Relaxed structures from a DFT study of Re on Mg's site in MgO (Fm-3m)

They can include metastable forms and reference structures, such as a clean host or a free molecule. Learned potentials proposed many of the starting structures, and made any amorphous part.

A periodic cell (Mg79O80Re, charge +2, net moment 3 μB), relaxed in HSE06:
160
Lattice="4.2019 8.4039 -8.4039 8.4039 8.4039 4.2019 8.4039 -8.4039 4.2019" pbc="T T T"
Mg 4.201 6.253 -6.253
O 6.288 6.316 -6.317
Mg 6.352 8.404 -6.254
O 8.407 2.091 -4.202
Mg 10.454 2.152 -4.202
O 2.1 4.202 -4.202
Mg 4.201 4.193 -4.193
O 6.298 4.204 -4.205
Mg 8.394 4.211 -4.202
O 10.515 4.199 -4.203
O 4.201 6.314 -4.206
Mg 6.306 6.299 -4.193
O 8.4 6.305 -4.208
Mg 10.503 6.312 -4.203
O 6.289 8.404 -4.208
Mg 8.412 8.404 -4.196
O 10.502 8.404 -4.206
O 8.4 10.504 -4.208
Mg 10.503 10.497 -4.203
O 10.515 12.61 -4.203
O 12.605 0 -2.167
Mg 6.302 0 -2.101
O 8.41 0 -2.114
Mg 10.455 0 -2.052
O 2.086 2.089 -2.087
Mg 4.21 2.106 -2.104
O 6.302 2.101 -2.101
Mg 8.394 2.106 -2.098
O 10.518 2.089 -2.115
O 14.692 2.089 -2.115
Mg 12.605 2.152 -2.051
O 4.199 4.201 -2.097
Mg 6.302 4.202 -2.101
O 8.406 4.201 -2.105
Mg 10.499 4.213 -2.098
O 12.604 4.199 -2.112
Mg 14.709 4.213 -2.096
O 6.302 6.304 -2.101
Mg 8.403 6.301 -2.109
O 10.502 6.304 -2.102
Mg 12.604 6.312 -2.099
O 14.705 6.304 -2.099
Mg 16.797 6.299 -2.105
Mg 6.302 8.404 -2.101
O 8.401 8.404 -2.11
Mg 10.508 8.404 -2.11
O 12.601 8.404 -2.098
Mg 14.698 8.404 -2.105
O 16.812 8.404 -2.087
Mg 8.403 10.508 -2.109
O 10.502 10.505 -2.102
Mg 12.604 10.497 -2.099
O 14.705 10.505 -2.099
Mg 16.797 10.509 -2.105
Mg 10.499 12.596 -2.098
O 12.604 12.61 -2.112
Mg 14.709 12.596 -2.096
Mg 8.404 8.404 -0.054
Mg 6.31 -2.103 0
O 8.409 -2.099 -0.003
Mg 10.5 -2.104 0.01
Re -0.001 0 0
O 2.034 0 0
Mg 4.255 0 0.001
O 6.311 0 -0.002
Mg 8.398 0 0.009
O 10.518 0 -0.005
O 4.197 2.091 0.001
Mg 6.31 2.104 0
O 8.409 2.1 -0.003
Mg 10.5 2.105 0.01
O 12.605 2.091 -0.004
Mg 14.709 2.106 0.009
Mg 2.15 2.152 0.001
Mg 4.211 4.211 0.001
O 6.306 4.204 0.003
Mg 8.404 4.193 -0.009
O 10.504 4.202 0
Mg 12.605 4.211 0.009
O 14.702 4.201 -0.003
Mg 16.798 4.193 -0.001
Mg 6.299 6.298 -0.009
O 8.404 6.314 0.004
Mg 10.508 6.299 -0.01
O 12.599 6.305 0.003
Mg 14.698 6.301 0
O 16.811 6.314 -0.001
Mg 18.858 6.253 0
O 10.491 8.404 0.005
Mg 12.611 8.404 -0.009
O 14.697 8.404 0.002
Mg 16.753 8.404 -0.001
O 18.974 8.404 0
Mg 10.508 10.509 -0.01
O 12.599 10.504 0.003
Mg 14.698 10.508 0
Mg 12.604 0 0.054
O 4.201 -4.201 2.101
Mg 6.299 -4.191 2.096
O 8.405 -4.205 2.112
Mg 10.509 -4.191 2.098
Mg 4.211 -2.104 2.105
O 6.304 -2.1 2.099
Mg 8.405 -2.092 2.1
O 10.506 -2.1 2.102
Mg 12.605 -2.103 2.109
O 4.196 0 2.087
Mg 6.311 0 2.105
O 8.407 0 2.098
Mg 10.501 0 2.11
O 12.608 0 2.11
Mg 4.211 2.105 2.105
O 6.304 2.101 2.099
Mg 8.405 2.093 2.1
O 10.506 2.101 2.102
Mg 12.605 2.104 2.109
O 14.706 2.101 2.101
O 4.201 4.202 2.101
Mg 6.299 4.192 2.096
O 8.405 4.206 2.112
Mg 10.509 4.192 2.098
O 12.603 4.204 2.105
Mg 14.706 4.202 2.101
O 16.81 4.204 2.097
O 6.316 6.316 2.115
Mg 8.404 6.253 2.051
O 10.49 6.316 2.115
Mg 12.614 6.298 2.098
O 14.706 6.304 2.101
Mg 16.798 6.299 2.104
O 18.922 6.316 2.087
Mg 10.554 8.404 2.052
O 12.599 8.404 2.114
O 8.403 8.404 2.167
O 8.403 -6.368 4.202
O 10.493 -4.205 4.203
Mg 8.403 -4.145 4.202
O 8.403 -2.093 4.202
Mg 10.506 -2.092 4.203
O 12.609 -2.099 4.208
Mg 8.403 0 4.202
O 10.507 0 4.206
Mg 12.596 0 4.197
O 14.72 0 4.208
O 8.403 2.094 4.202
Mg 10.506 2.093 4.203
O 12.609 2.1 4.208
Mg 14.703 2.106 4.193
O 16.808 2.091 4.206
Mg 8.403 4.146 4.202
O 10.493 4.206 4.203
Mg 12.615 4.193 4.203
O 14.71 4.201 4.205
Mg 16.808 4.211 4.193
Mg 10.554 6.253 4.202
O 12.601 6.314 4.203
O 8.403 6.369 4.202
Mg 14.657 0 6.254
O 14.72 2.089 6.317
Mg 16.808 2.152 6.253

A periodic cell (Mg79O80Re, charge +1, net moment 2 μB), relaxed in HSE06:
160
Lattice="4.2019 8.4039 -8.4039 8.4039 8.4039 4.2019 8.4039 -8.4039 4.2019" pbc="T T T"
Mg 4.201 8.38 -8.361
Mg 4.201 6.298 -6.296
O 6.299 6.305 -6.305
Mg 8.397 6.308 -6.303
Mg 6.305 8.404 -6.297
O 8.402 2.101 -4.204
Mg 10.487 2.101 -4.185
O 12.605 2.101 -4.173
Mg 4.208 4.202 -4.205
O 6.303 4.203 -4.202
Mg 8.397 4.202 -4.199
O 10.513 4.195 -4.21
Mg 12.605 4.226 -4.159
O 4.2 6.301 -4.199
Mg 6.303 6.303 -4.202
O 8.406 6.301 -4.205
Mg 10.502 6.307 -4.2
O 6.303 8.404 -4.202
Mg 8.404 8.402 -4.207
O 10.505 8.402 -4.204
O 8.404 10.505 -4.207
Mg 10.508 10.505 -4.207
O 10.505 12.608 -4.204
Mg 6.308 -0.002 -2.1
O 8.406 -0.001 -2.101
Mg 10.501 0 -2.094
O 12.604 0.002 -2.096
O 2.13 2.101 -2.1
Mg 4.234 2.101 -2.1
O 6.308 2.101 -2.1
Mg 8.401 2.101 -2.097
O 10.506 2.101 -2.099
Mg 12.604 2.101 -2.068
O 14.705 2.101 -2.1
O 4.206 4.2 -2.1
Mg 6.308 4.204 -2.1
O 8.406 4.204 -2.101
Mg 10.501 4.202 -2.094
O 12.604 4.2 -2.096
Mg 14.709 4.202 -2.095
O 6.306 6.305 -2.099
Mg 8.404 6.299 -2.108
O 10.505 6.303 -2.101
Mg 12.605 6.308 -2.094
O 14.703 6.301 -2.103
Mg 16.801 6.299 -2.102
Mg 6.3 8.404 -2.107
O 8.405 8.406 -2.105
Mg 10.509 8.404 -2.108
O 12.603 8.403 -2.101
Mg 14.702 8.402 -2.102
O 16.803 8.406 -2.102
Mg 8.405 10.505 -2.133
O 10.503 10.505 -2.103
Mg 12.608 10.505 -2.105
O 14.702 10.505 -2.102
Mg 16.775 10.505 -2.102
Mg 10.509 12.606 -2.108
O 12.603 12.607 -2.101
Mg 14.702 12.608 -2.102
O 16.803 12.604 -2.102
O 10.496 -4.208 0.009
Mg 6.301 -2.097 -0.003
O 8.405 -2.108 0.008
Mg 10.507 -2.097 -0.002
O 2.092 0.007 -0.008
Mg 4.209 0 0.004
O 6.305 -0.002 0.001
Mg 8.404 0.004 -0.001
O 10.504 -0.002 0.003
Mg 12.605 -0.002 0.005
Mg 2.118 2.101 0.018
O 4.204 2.101 -0.001
Mg 6.308 2.101 0.003
O 8.404 2.101 0
Mg 10.501 2.101 0.005
O 12.605 2.101 0.005
Mg 14.707 2.101 0
Mg 4.209 4.202 0.004
O 6.305 4.204 0.001
Mg 8.404 4.198 0
O 10.504 4.204 0.003
Mg 12.605 4.204 0.005
O 14.707 4.203 0
Mg 16.808 4.204 -0.005
Mg 6.301 6.3 -0.003
O 8.405 6.31 0.008
Mg 10.507 6.3 -0.001
O 12.604 6.305 0.003
Mg 14.707 6.303 0
O 16.809 6.305 -0.003
Mg 18.906 6.3 0.002
Mg 8.404 8.381 -0.042
O 10.496 8.411 0.009
Mg 12.612 8.404 -0.003
O 14.707 8.404 0
Mg 16.801 8.404 0.003
O 18.917 8.411 -0.008
Mg 10.522 10.505 -0.017
O 12.607 10.505 0.002
Mg 14.707 10.505 0
Mg 6.26 -4.179 2.101
O 8.404 -4.245 2.101
Mg 10.547 -4.178 2.102
O 6.311 -2.108 2.1
Mg 8.404 -2.068 2.101
O 10.496 -2.108 2.102
Mg 12.613 -2.096 2.102
O 4.201 -0.001 2.098
Mg 6.302 0.004 2.101
O 8.404 0.002 2.101
Mg 10.505 0.004 2.101
O 12.606 -0.001 2.104
Mg 4.206 2.101 2.103
O 6.303 2.101 2.1
Mg 8.404 2.101 2.101
O 10.504 2.101 2.102
Mg 12.602 2.101 2.099
O 14.709 2.101 2.1
O 4.201 4.204 2.098
Mg 6.302 4.198 2.101
O 8.404 4.201 2.101
Mg 10.505 4.198 2.101
O 12.606 4.204 2.104
Mg 14.704 4.202 2.095
O 16.809 4.2 2.096
O 6.311 6.31 2.1
Mg 8.404 6.271 2.101
O 10.496 6.311 2.102
Mg 12.612 6.299 2.102
O 14.71 6.301 2.103
Mg 16.808 6.308 2.094
O 18.908 6.303 2.101
O 8.403 8.447 2.101
Mg 10.547 8.381 2.101
O 12.61 8.406 2.102
O 10.496 -4.208 4.194
O 8.403 -2.108 4.194
Mg 10.506 -2.097 4.205
O 12.606 -2.101 4.202
Mg 8.403 0.004 4.203
O 10.502 -0.002 4.201
Mg 12.599 0 4.198
O 14.715 0.007 4.21
O 8.403 2.101 4.202
Mg 10.5 2.101 4.199
O 12.603 2.101 4.203
Mg 14.689 2.101 4.185
O 16.808 2.101 4.173
Mg 8.403 4.198 4.203
O 10.502 4.204 4.201
Mg 12.599 4.202 4.198
O 14.715 4.195 4.21
Mg 16.808 4.226 4.159
O 8.403 6.31 4.194
Mg 10.506 6.3 4.205
O 12.606 6.303 4.202
Mg 14.664 -0.023 6.303
O 14.677 2.101 6.303
Re 16.807 2.101 6.303

A periodic cell (Mg79O80Re, net moment 1 μB), relaxed in HSE06:
160
Lattice="4.2019 8.4039 -8.4039 8.4039 8.4039 4.2019 8.4039 -8.4039 4.2019" pbc="T T T"
Mg 4.201 8.389 -8.389
O 8.391 4.21 -6.304
Mg 4.2 6.301 -6.299
O 6.299 6.307 -6.304
Mg 6.303 8.406 -6.303
O 8.392 2.101 -4.196
Mg 10.501 2.101 -4.215
Mg 4.204 4.201 -4.199
O 6.303 4.205 -4.202
Mg 8.401 4.201 -4.205
O 10.508 4.2 -4.205
Mg 12.605 4.217 -4.187
O 4.201 6.303 -4.201
Mg 6.303 6.304 -4.202
O 8.404 6.303 -4.202
Mg 10.503 6.304 -4.204
O 12.605 6.306 -4.2
O 6.303 8.404 -4.202
Mg 8.404 8.402 -4.205
O 10.504 8.404 -4.203
Mg 12.605 8.406 -4.2
O 8.404 10.505 -4.205
Mg 10.507 10.505 -4.203
O 10.504 12.606 -4.203
Mg 12.605 12.604 -4.2
O 12.605 14.704 -4.2
O 12.605 2.101 -4.145
O 8.405 -0.001 -2.102
Mg 10.503 0.002 -2.1
O 12.604 -0.001 -2.097
O 2.218 2.101 -2.1
Mg 4.234 2.101 -2.099
O 6.308 2.101 -2.098
Mg 8.404 2.101 -2.103
O 10.502 2.101 -2.098
Mg 12.604 2.101 -2.08
O 14.708 2.101 -2.098
O 4.214 4.21 -2.1
Mg 6.306 4.207 -2.101
O 8.405 4.203 -2.102
Mg 10.503 4.2 -2.1
O 12.604 4.203 -2.097
Mg 14.707 4.2 -2.101
O 6.306 6.307 -2.1
Mg 8.405 6.301 -2.104
O 10.504 6.303 -2.101
Mg 12.604 6.305 -2.097
O 14.703 6.299 -2.102
O 8.405 8.403 -2.105
Mg 10.506 8.406 -2.101
O 12.604 8.403 -2.1
Mg 14.702 8.399 -2.101
O 16.795 8.396 -2.102
Mg 8.405 10.505 -2.121
O 10.507 10.505 -2.103
Mg 12.605 10.505 -2.099
O 14.701 10.505 -2.103
Mg 16.775 10.505 -2.102
Mg 10.506 12.604 -2.101
O 12.604 12.607 -2.1
Mg 14.703 12.611 -2.101
O 10.501 -4.204 0.003
Mg 6.302 -2.101 0.002
O 8.404 -2.098 -0.001
Mg 10.506 -2.1 0.003
O 2.096 0.003 -0.003
Mg 4.204 0.001 -0.001
O 6.306 -0.001 0.001
Mg 8.404 0.002 -0.002
O 10.505 0 0.001
Mg 12.605 -0.002 0.003
Mg 2.104 2.101 -0.012
O 4.213 2.101 0.008
Mg 6.306 2.101 0.004
O 8.404 2.101 0
Mg 10.502 2.101 0.002
O 12.605 2.101 0.003
Mg 14.706 2.101 0
Mg 4.204 4.201 -0.001
O 6.306 4.203 0.001
Mg 8.404 4.2 -0.002
O 10.505 4.202 0.001
Mg 12.605 4.204 0.003
O 14.706 4.202 0
Mg 16.807 4.204 -0.003
Mg 6.302 6.303 0.002
O 8.404 6.3 -0.001
Mg 10.506 6.302 0.003
O 12.605 6.303 0.001
Mg 14.706 6.302 0
O 16.808 6.303 0
Mg 18.907 6.302 -0.003
Mg 8.404 8.389 -0.015
O 10.501 8.406 0.003
Mg 12.608 8.405 0.003
O 14.706 8.401 0
Mg 16.805 8.405 -0.003
O 18.912 8.406 -0.003
Mg 10.508 10.505 0.013
O 12.617 10.505 -0.006
Mg 14.706 10.505 0
Mg 6.299 -4.214 2.101
Mg 10.508 -4.214 2.101
O 8.404 -4.145 2.101
Mg 4.2 -2.101 2.1
O 6.301 -2.098 2.101
Mg 8.404 -2.08 2.101
O 10.507 -2.098 2.101
Mg 12.607 -2.101 2.102
O 4.2 0 2.1
Mg 6.3 0.001 2.101
O 8.404 0.003 2.101
Mg 10.507 0.001 2.102
O 12.607 0 2.102
Mg 14.706 0.002 2.101
Mg 4.202 2.101 2.1
O 6.305 2.101 2.103
Mg 8.404 2.101 2.101
O 10.502 2.101 2.099
Mg 12.605 2.101 2.103
O 14.705 2.101 2.099
Mg 6.3 4.201 2.101
O 8.404 4.199 2.101
Mg 10.507 4.201 2.102
O 12.607 4.202 2.102
Mg 14.706 4.2 2.101
O 16.808 4.203 2.097
O 6.301 6.3 2.101
Mg 8.403 6.283 2.101
O 10.507 6.3 2.101
Mg 12.607 6.303 2.102
O 14.71 6.299 2.102
Mg 16.809 6.305 2.098
O 18.908 6.303 2.101
O 8.403 8.347 2.101
Mg 10.508 8.416 2.101
O 12.618 8.396 2.102
Mg 14.71 8.399 2.101
O 16.808 2.101 4.145
O 10.5 -4.205 4.199
Mg 10.505 -2.101 4.2
O 12.605 -2.101 4.202
O 10.501 -0.001 4.201
Mg 12.603 0.001 4.204
O 14.711 0.003 4.205
O 8.403 2.101 4.202
Mg 10.501 2.101 4.198
O 12.594 2.101 4.194
Mg 14.703 2.101 4.214
O 10.501 4.203 4.201
Mg 12.603 4.201 4.204
O 14.711 4.199 4.205
Mg 16.808 4.217 4.187
Mg 10.505 6.303 4.2
O 12.605 6.303 4.202
O 12.604 -4.202 6.302
Mg 12.604 -2.1 6.302
Mg 14.703 0.012 6.303
O 14.589 2.101 6.303
Re 16.807 2.101 6.303

A periodic cell (Mg79O80Re, charge +2, net moment 3 μB), relaxed in DD-r2SCAN (33.3% exact exchange):
160
Lattice="4.1658 8.3316 -8.3316 8.3316 8.3316 4.1658 8.3316 -8.3316 4.1658" pbc="T T T"
O 6.233 6.262 -6.262
O 8.33 4.166 -6.248
Mg 4.164 6.197 -6.197
Mg 6.298 8.332 -6.197
Re 12.496 0 -4.165
O 12.496 2.023 -4.165
O 8.334 2.073 -4.165
Mg 10.362 2.135 -4.165
Mg 4.164 4.157 -4.155
O 6.244 4.168 -4.168
Mg 8.321 4.175 -4.165
O 10.423 4.163 -4.166
Mg 12.496 4.219 -4.165
Mg 6.251 6.244 -4.155
O 4.164 6.258 -4.168
O 8.327 6.25 -4.171
Mg 10.412 6.257 -4.166
O 12.496 6.255 -4.165
O 6.235 8.332 -4.17
Mg 8.34 8.332 -4.159
O 10.411 8.332 -4.168
Mg 12.496 8.332 -4.165
O 8.327 10.413 -4.171
Mg 10.412 10.406 -4.166
O 12.496 10.408 -4.165
Mg 12.496 12.445 -4.165
O 10.423 12.5 -4.166
O 12.496 14.64 -4.165
Mg 6.247 0 -2.082
O 8.336 0 -2.094
O 12.496 0 -2.142
O 2.068 2.07 -2.068
Mg 4.174 2.088 -2.085
O 6.247 2.082 -2.082
Mg 8.321 2.088 -2.079
O 10.427 2.07 -2.096
O 14.565 2.07 -2.096
O 4.162 4.164 -2.078
Mg 6.247 4.166 -2.082
O 8.333 4.164 -2.086
Mg 10.408 4.177 -2.079
O 12.495 4.163 -2.092
Mg 14.582 4.177 -2.077
O 16.662 4.166 -2.082
O 6.247 6.249 -2.082
Mg 8.33 6.247 -2.089
O 10.411 6.249 -2.083
O 14.578 6.249 -2.08
Mg 16.652 6.245 -2.086
Mg 12.495 6.257 -2.081
O 8.328 8.332 -2.09
Mg 10.417 8.332 -2.09
O 12.493 8.332 -2.08
Mg 14.571 8.332 -2.086
O 16.666 8.332 -2.07
Mg 8.33 10.417 -2.089
O 10.411 10.414 -2.083
Mg 12.495 10.406 -2.081
O 14.578 10.414 -2.08
Mg 16.652 10.418 -2.086
Mg 10.408 12.487 -2.079
O 12.495 12.5 -2.092
Mg 14.582 12.487 -2.077
Mg 10.362 0 -2.031
Mg 12.496 2.135 -2.031
O 10.413 -4.166 0.001
Mg 6.255 -2.085 0.001
O 8.336 -2.081 -0.003
Mg 10.409 -2.087 0.011
O 2.022 0 0.001
Mg 4.215 0 0.002
O 6.256 0 -0.001
Mg 8.324 0 0.01
O 10.426 0 -0.003
Mg 2.133 2.135 0.001
O 4.161 2.073 0.002
Mg 6.255 2.085 0.001
O 8.336 2.081 -0.003
Mg 10.409 2.087 0.011
O 12.496 2.073 -0.002
Mg 14.582 2.088 0.01
Mg 4.174 4.175 0.001
O 6.251 4.168 0.004
Mg 8.331 4.157 -0.009
O 10.413 4.166 0.001
Mg 12.496 4.175 0.01
O 14.575 4.164 -0.002
Mg 16.652 4.157 0
Mg 6.244 6.244 -0.009
Mg 10.418 6.245 -0.009
Mg 14.572 6.247 0.001
Mg 18.694 6.197 0
O 8.331 6.258 0.004
O 12.49 6.25 0.004
O 16.665 6.258 0
Mg 8.331 8.332 -0.05
O 10.401 8.332 0.005
Mg 12.502 8.332 -0.008
O 14.571 8.332 0.003
Mg 16.611 8.332 0
O 18.805 8.332 0.001
Mg 10.418 10.418 -0.009
O 12.49 10.413 0.004
Mg 14.572 10.417 0.001
Mg 12.495 0 0.052
Mg 8.331 6.197 2.033
Mg 10.464 8.332 2.033
Mg 6.244 -4.155 2.079
O 8.332 -4.169 2.094
Mg 10.418 -4.155 2.081
Mg 4.175 -2.087 2.088
O 6.249 -2.082 2.082
Mg 8.331 -2.074 2.083
O 10.415 -2.082 2.085
Mg 12.496 -2.085 2.091
O 4.16 0 2.071
Mg 6.256 0 2.087
O 8.334 0 2.082
Mg 10.41 0 2.092
O 12.498 0 2.092
Mg 14.579 0 2.084
Mg 4.175 2.087 2.088
O 6.249 2.083 2.082
Mg 8.332 2.074 2.083
O 10.415 2.083 2.085
Mg 12.496 2.085 2.091
O 14.579 2.082 2.084
Mg 6.244 4.155 2.079
O 8.332 4.169 2.094
Mg 10.418 4.155 2.081
O 12.493 4.168 2.088
Mg 14.579 4.166 2.084
O 16.665 4.168 2.08
Mg 12.506 6.244 2.08
O 14.579 6.25 2.084
Mg 16.652 6.244 2.087
O 6.262 6.262 2.098
O 10.399 6.262 2.098
O 18.759 6.262 2.07
O 8.331 8.332 2.143
O 12.491 8.332 2.096
O 10.403 -4.169 4.168
Mg 10.414 -2.074 4.168
O 12.5 -2.081 4.172
O 10.416 0 4.17
Mg 12.487 0 4.161
O 14.591 0 4.172
Mg 10.414 2.075 4.168
O 12.5 2.082 4.172
Mg 14.576 2.088 4.157
O 16.663 2.073 4.17
O 10.403 4.169 4.168
Mg 12.506 4.157 4.167
O 14.583 4.164 4.169
Mg 16.662 4.175 4.157
Mg 10.464 6.197 4.167
O 12.493 6.258 4.167
Mg 14.528 0 6.199
Mg 16.662 2.135 6.198
O 14.593 2.07 6.264

A periodic cell (Mg79O80Re, charge +1, net moment 2 μB), relaxed in DD-r2SCAN (33.3% exact exchange):
160
Lattice="4.1658 8.3316 -8.3316 8.3316 8.3316 4.1658 8.3316 -8.3316 4.1658" pbc="T T T"
Mg 4.165 8.306 -8.287
O 6.245 6.251 -6.25
Mg 4.165 6.244 -6.241
Mg 8.324 6.254 -6.249
Mg 6.251 8.331 -6.241
Mg 8.335 10.415 -6.245
O 8.329 2.083 -4.167
Mg 4.172 4.166 -4.168
O 6.248 4.166 -4.165
Mg 8.324 4.166 -4.162
O 10.422 4.159 -4.174
O 4.163 6.246 -4.162
Mg 6.248 6.249 -4.165
O 8.333 6.246 -4.169
Mg 10.411 6.253 -4.164
O 6.248 8.331 -4.165
Mg 8.332 8.33 -4.17
O 10.414 8.33 -4.168
Mg 12.496 8.335 -4.165
O 8.332 10.415 -4.17
Mg 10.417 10.415 -4.17
O 10.414 12.499 -4.168
Mg 12.496 12.494 -4.165
Mg 10.394 2.083 -4.146
O 12.496 2.083 -4.131
Mg 12.496 4.191 -4.121
Mg 6.253 -0.002 -2.082
O 8.333 -0.001 -2.083
Mg 10.41 0 -2.075
O 12.496 0.001 -2.077
O 2.116 2.083 -2.082
Mg 4.196 2.083 -2.081
O 6.253 2.083 -2.081
Mg 8.328 2.083 -2.078
O 10.414 2.083 -2.079
Mg 12.495 2.083 -2.051
O 14.578 2.083 -2.081
O 4.17 4.165 -2.081
Mg 6.253 4.168 -2.082
O 8.333 4.167 -2.083
Mg 10.41 4.166 -2.075
O 12.496 4.165 -2.077
Mg 14.582 4.166 -2.076
Mg 8.331 6.244 -2.089
O 10.414 6.249 -2.082
O 14.576 6.246 -2.084
Mg 16.655 6.244 -2.083
O 6.251 6.251 -2.081
Mg 12.496 6.254 -2.075
Mg 6.245 8.331 -2.089
O 8.332 8.332 -2.088
Mg 10.418 8.331 -2.09
O 12.494 8.33 -2.082
Mg 14.575 8.33 -2.083
O 16.657 8.333 -2.084
Mg 8.332 10.415 -2.114
O 10.413 10.415 -2.085
Mg 12.5 10.415 -2.087
O 14.575 10.415 -2.083
Mg 16.631 10.415 -2.084
Mg 10.418 12.498 -2.09
O 12.494 12.499 -2.082
Mg 14.575 12.5 -2.083
O 16.657 12.497 -2.084
O 10.406 -4.173 0.009
Mg 6.246 -2.079 -0.002
O 8.332 -2.089 0.007
Mg 10.417 -2.079 -0.001
O 2.074 0.007 -0.008
Mg 4.172 0 0.005
O 6.251 -0.002 0.001
Mg 8.331 0.004 0
O 10.413 -0.002 0.003
Mg 12.496 -0.002 0.005
Mg 2.102 2.083 0.02
O 4.168 2.083 0
Mg 6.253 2.083 0.004
O 8.332 2.083 0.001
Mg 10.41 2.083 0.005
O 12.496 2.083 0.005
Mg 14.58 2.083 0.001
Mg 4.172 4.166 0.005
O 6.251 4.168 0.001
Mg 8.331 4.162 0
O 10.413 4.168 0.003
Mg 12.496 4.168 0.005
O 14.58 4.166 0.001
Mg 16.663 4.168 -0.004
Mg 6.246 6.245 -0.002
Mg 10.417 6.245 -0.001
Mg 14.58 6.249 0.001
Mg 18.743 6.245 0.002
O 8.332 6.255 0.007
O 12.495 6.251 0.004
O 16.664 6.251 -0.003
Mg 8.331 8.306 -0.043
O 10.406 8.338 0.009
Mg 12.503 8.331 -0.002
O 14.58 8.331 0.001
Mg 16.656 8.331 0.003
O 18.754 8.338 -0.008
Mg 10.434 10.415 -0.019
O 12.499 10.415 0.002
Mg 14.58 10.415 0.001
O 8.331 -4.201 2.083
Mg 6.204 -4.14 2.083
Mg 10.458 -4.14 2.084
O 6.255 -2.089 2.083
Mg 8.331 -2.053 2.083
O 10.407 -2.089 2.084
Mg 12.504 -2.078 2.084
O 4.165 -0.001 2.081
Mg 6.248 0.004 2.083
O 8.331 0.001 2.083
Mg 10.414 0.004 2.084
O 12.497 -0.001 2.086
O 6.248 2.083 2.083
Mg 8.331 2.083 2.083
O 10.413 2.083 2.084
Mg 12.492 2.083 2.081
O 14.581 2.083 2.082
Mg 6.248 4.162 2.083
O 8.331 4.165 2.083
Mg 10.414 4.162 2.084
O 12.497 4.167 2.086
Mg 14.577 4.166 2.077
O 16.664 4.165 2.078
Mg 8.331 6.219 2.083
Mg 12.504 6.244 2.084
O 14.583 6.246 2.085
O 18.745 6.249 2.083
O 6.255 6.255 2.083
O 10.407 6.255 2.084
Mg 16.663 6.254 2.076
Mg 10.458 8.306 2.084
O 12.502 8.332 2.085
O 8.331 8.367 2.083
Mg 14.56 2.083 4.147
O 16.663 2.083 4.132
Mg 16.663 4.191 4.122
O 10.405 -4.173 4.158
O 8.33 -2.089 4.159
Mg 10.415 -2.079 4.169
O 12.497 -2.083 4.166
O 10.411 -0.002 4.166
Mg 12.489 0 4.162
O 14.588 0.007 4.175
O 8.33 2.083 4.166
Mg 10.409 2.083 4.163
O 12.494 2.083 4.167
O 10.411 4.168 4.166
Mg 12.489 4.166 4.162
O 14.588 4.159 4.175
Mg 10.415 6.245 4.169
O 12.497 6.249 4.166
O 8.33 6.255 4.159
O 12.496 -4.165 6.247
Mg 14.536 -0.025 6.249
O 14.546 2.083 6.249
Re 16.663 2.083 6.249
